crystal; symmetry; system; theory; theoretical band gap Eg [eV]
SnPtS4; I41md; on the lattice of TiPtS4; r2SCAN meta-GGA; 0.00
Pb7SnSe8; Fm-3m; +1% biaxial strain in the (001) plane, other dimensions held; DFT (PBEsol); 0.00